Computed values

Calculations on hexagonal copper oxide (CuO) [P63mc] with vdW-DF-C09 yield a theoretical bandgap energy of 0.00 eV.

With PBEsol, we obtain for a 2D sheet of niobium telluride (NbTe2) (remark: doubtful) a mean in-plane stiffness (2D Young's modulus) of 40.35 N/m.

Calculations on NaCl-type GdAs with r²SCAN+D3(BJ) yield a magnetic moment of 3.50 Bohr magnetons per atom.

Calculations on tetragonal chromium molybdenum nitride (CrMoN2) [P4/mmm] with PBEsol yield a cell volume per atom of 9.3 Å³ per atom.

With PBE, we obtain for a sheet of TiSnS4 a CBM depth below vacuum of 6.33 eV.

Calculations on rhombohedral titanium tantalum carbide (TiTaC2) [R-3m] (+1% biaxial strain parallel to (0001)) with PBEsol yield a strain perpendicular to the (0001) plane of -0.634 %.

Calculations on rhombohedral LaAs2AlO6 [R3] (under 7.5 GPa pressure) with PBEsol yield a lattice parameter a of 5.621 Å, a unit-cell edge length c of 13.14 Å, a ρ of 5.705 g cm⁻³ and an avg. NN distance rNN of 1.917 Å.

Calculations on trigonal yttrium gallium nitride (YGaN2) [P3m1] with SevenNet-l3i5 (machine-learned potential) (remark: without LO-TO splitting) yield a highest Γ-point phonon frequency of 596 cm^-1.

Calculations on tetragonal ordered Sc0.75Al0.25N [P4/mmm] with BLYP (remark: without LO-TO splitting) yield a highest Γ-point phonon frequency of 733 cm^-1.

Calculations on trigonal PbSi5Ge6 [P3m1] with PBE yield a cell volume per atom of 23.8 Å³ per atom.

Calculations on γ-Ge3N4 [Fd-3m] with r²SCAN (remark: doubtful: it includes the strain energy of another functional's geometry) yield a formation energy from the elements of -0.10 eV per atom. Experiment gives Ge3N4 (phase not stated) a formation enthalpy of -15.1 kcal/mol (298 K).

Calculations on rhombohedral yttrium zinc gallium oxide (YZnGaO4) [R3m] ((10-10) plane strained biaxially by +1.6%, remaining dimensions unchanged) with PBE yield an electron effective mass of 0.32 m_0.